- LuCr$_{2}$AlO$_{6}$ (lutetium chromium aluminum oxide) (space group R3): HSE06 density 6.532 g/cm³, mean distance to the nearest neighbour 1.959 Å, lattice constant a 5.094 Å, lattice constant c 13.64 Å, mean distance from the Lu site to its 6 nearest neighbours 2.224 Å